Within r²SCAN, Sc2Mn4SiGeC2 (space group Amm2) (+6.75% shear strain between [100] and [001]) is found to have an electronic DOS in a window of about ±0.2 eV centered on the Fermi energy of 0.417 states/eV per atom, a degree of spin polarisation around EF of -12.23 %, a maximum local spin moment of 1.927 μ_B, a strain energy Es of 13.77 meV per atom and a shear stress σs of 4.971 GPa.